When rhombohedral KRb₂TlCl₆ [R3̄] is calculated with SG4, the arithmetic mean of the Voigt and Reuss shear moduli is 4.58 GPa, the E_VRH is 12.32 GPa, the Hill-averaged Poisson ratio is 0.344, the vL (polycrystal) is 2.482 km/s and the transverse sound velocity vt of the polycrystalline aggregate is 1.210 km/s.
We ran PET-OMat-S (machine-learned potential) on tetragonal Zr₂CoAs₄ [P4̄m2] and found that its arithmetic mean of the Voigt and Reuss shear moduli is 42.01 GPa, its E_VRH is 112.2 GPa, its single-crystal elastic constant C11 is 151.3 GPa, its single-crystal elastic constant C12 is 105.3 GPa, its single-crystal elastic constant C13 is 89.44 GPa and its single-crystal elastic constant C33 is 154.6 GPa.
We ran PET-OMAD-S (machine-learned potential) on monoclinic K₂CdBr₃Cl [Cm] and found that its arithmetic mean of the Voigt and Reuss shear moduli is 7.96 GPa, its E_VRH is 20.41 GPa, its highest Γ-point phonon frequency of the simulation cell is 214.1 cm⁻¹, its mixing enthalpy with respect to C2/m K₂CdBr₄ and C2/m K₂CdCl₄ is 3.738 meV/atom, its Hill-averaged Poisson ratio is 0.282 and its vL (polycrystal) is 2.694 km/s.
We ran SevenNet-l3i5 (machine-learned potential) on rhombohedral RbAgF₂ [R3̄m] and found that its arithmetic mean of the Voigt and Reuss shear moduli is 4.04 GPa, its E_VRH is 11.11 GPa, its single-crystal elastic constant C11 is 18.16 GPa, its single-crystal elastic constant C12 is 8.29 GPa, its single-crystal elastic constant C13 is 13.03 GPa and its single-crystal elastic constant C33 is 43.59 GPa.
We ran SevenNet-0 (machine-learned potential) on rhombohedral Eu₄SeTe₃ [R3̄m] and found that its arithmetic mean of the Voigt and Reuss shear moduli is 19.29 GPa, its E_VRH is 48.54 GPa, its single-crystal elastic constant C11 is 57.24 GPa, its single-crystal elastic constant C12 is 18.92 GPa, its single-crystal elastic constant C13 is 23.92 GPa and its single-crystal elastic constant C33 is 52.78 GPa.
We ran PET-OMAD-S (machine-learned potential) on CaGa2Si2 [P63/mmc] and found that its arithmetic mean of the Voigt and Reuss shear moduli is 24.29 GPa, its E_VRH is 63.94 GPa, its single-crystal elastic constant C11 is 101.6 GPa, its single-crystal elastic constant C12 is 44.57 GPa, its single-crystal elastic constant C13 is 41.83 GPa and its single-crystal elastic constant C33 is 70.97 GPa.
We ran PET-OMAD-S (machine-learned potential) on HgZn3Te4 [Pmm2] and found that its arithmetic mean of the Voigt and Reuss shear moduli is 19.04 GPa, its E_VRH is 50.26 GPa, its Hill-averaged Poisson ratio is 0.320, its vL (polycrystal) is 3.356 km/s, its transverse sound velocity vt of the polycrystalline aggregate is 1.728 km/s and its ΘD (elastic) is 186.4 K.
When tetragonal Cd₂GeSe₄ [I4̄] is calculated with PET-MAD-S 1.6 (machine-learned potential), the arithmetic mean of the Voigt and Reuss shear moduli is 16.94 GPa, the E_VRH is 43.50 GPa, the single-crystal elastic constant C11 is 51.30 GPa, the single-crystal elastic constant C12 is 33.69 GPa, the single-crystal elastic constant C13 is 23.78 GPa and the single-crystal elastic constant C33 is 41.92 GPa.
We ran PET-OMat-S (machine-learned potential) on rhombohedral In₂Ga₂Al₃N₇ [R3m] and found that its arithmetic mean of the Voigt and Reuss shear moduli is 90.91 GPa, its E_VRH is 228.6 GPa, its single-crystal elastic constant C11 is 290.7 GPa, its single-crystal elastic constant C12 is 90.18 GPa, its single-crystal elastic constant C13 is 73.49 GPa and its single-crystal elastic constant C33 is 361.1 GPa.
When tetragonal MgAl₂GeN₄ [I4̄2m] is calculated with PBEsol, the arithmetic mean of the Voigt and Reuss shear moduli is 99.25 GPa, the E_VRH is 251.8 GPa, the single-crystal elastic constant C11 is 264.3 GPa, the single-crystal elastic constant C12 is 131.1 GPa and the single-crystal elastic constant C13 is 151.2 GPa.
When monoclinic Ca₂HfZrSb₄ [P2/m] is calculated with PET-OMat-S (machine-learned potential), the arithmetic mean of the Voigt and Reuss shear moduli is 26.42 GPa, the E_VRH is 68.56 GPa, the Hill-averaged Poisson ratio is 0.298, the vL (polycrystal) is 3.861 km/s, the transverse sound velocity vt of the polycrystalline aggregate is 2.072 km/s and the ΘD (elastic) is 226.2 K.
When rhombohedral Sc₂HfN₂ [R3̄m] is calculated with PET-MAD-S 1.6 (machine-learned potential), the arithmetic mean of the Voigt and Reuss shear moduli is 77.34 GPa, the E_VRH is 194.0 GPa, the single-crystal elastic constant C11 is 310.7 GPa, the single-crystal elastic constant C12 is 67.72 GPa, the single-crystal elastic constant C13 is 42.73 GPa and the single-crystal elastic constant C33 is 264.0 GPa.
When Sr2Mg2Au2SiGe3 [C2] is calculated with PET-OMat-S (machine-learned potential), the arithmetic mean of the Voigt and Reuss shear moduli is 36.46 GPa, the E_VRH is 91.00 GPa, the highest Γ-point phonon frequency of the simulation cell is 329.9 cm⁻¹, the mixing enthalpy with respect to I4̄m2 SrMgAuSi₂ and I4̄m2 SrMgAuGe₂ is -1.009 meV/atom, the Hill-averaged Poisson ratio is 0.248 and the vL (polycrystal) is 4.071 km/s.
When trigonal ScHf₃N₂S₂ [P3m1] is calculated with SevenNet-0 (machine-learned potential), the arithmetic mean of the Voigt and Reuss shear moduli is 70.34 GPa, the E_VRH is 182.1 GPa, the single-crystal elastic constant C11 is 237.2 GPa, the single-crystal elastic constant C12 is 89.18 GPa, the single-crystal elastic constant C13 is 105.5 GPa and the single-crystal elastic constant C33 is 256.8 GPa.
We ran PBEsol on CsLiGeF6 [P312] and found that its arithmetic mean of the Voigt and Reuss shear moduli is 12.00 GPa, its E_VRH is 31.27 GPa, its single-crystal elastic constant C11 is 43.01 GPa, its single-crystal elastic constant C12 is 18.06 GPa and its single-crystal elastic constant C13 is 16.51 GPa.
When RbK5P2 [P3m1] is calculated with PBEsol, the arithmetic mean of the Voigt and Reuss shear moduli is 6.66 GPa, the E_VRH is 17.40 GPa, the single-crystal elastic constant C11 is 25.27 GPa, the single-crystal elastic constant C12 is 14.33 GPa and the single-crystal elastic constant C13 is 5.71 GPa.